With HSE06, we obtain for Ag3 Hf3 Hg1 Mg2 Ti3 in Cmm2 a D(E) averaged from about 0.4 eV below to about 0.4 eV above E_F of 0.372 states/eV per atom and an energy of mixing ΔE_mix (reference states: MgHfTiAg and HgHfTiAg, both in space group P4mm) of -22.03 meV per atom. Calculations on Ag1 Cd3 Sc8 in C2/m with LDA yield a computed E_gap of 0.00 eV. Calculations on Ir_Ca in cubic CaSiO3 perovskite in Pm-3m (1 in 7) with LDA yield a total magnetization of the cell of 3 μB and a highest spin moment of any atom of 2.227 μB. Calculations on a free-standing 2D crystal of Ni1 Pd1 Ta1 Te3 in P21/m (2 layers) with LDA yield a work function φ of 4.68 eV.